[r2SCAN] Mg3AuBi (P2_1/m): ε2^inter(3 eV) = 15, ε2^inter(5 eV) = 4.2